First-principles data

HSE06 on r²SCAN geometries run on amorphous indium gallium zinc oxide with an atomic ratio of In:Ga:Zn = 4:1:1, In atom (bonded to 5 O at 2.08 to 2.23 Å), defect-free, quenched sample 1 (remark: such values missed their lab check, which had only other elements; a learned potential made the glass) finished: ¹¹⁵In NMR quadrupolar coupling parameter C_Q = 278 MHz
HSE06 on r²SCAN geometries run on underdense amorphous InGaZnO4 of density 5.53 g/cm³, In atom (bonded to 5 O; 3.26 Å from the defect) at interstitial H (charge -1; as H on metal; nearest metals In at 1.8 Å, In at 2.0 Å, In at 3.3 Å, Zn at 3.4 Å and Ga at 3.4 Å) (remark: such values missed their lab check, which had only other elements; a learned potential made the glass; usually not the lowest form at this charge) finished: ¹¹⁵In NMR quadrupolar coupling parameter C_Q = 267 MHz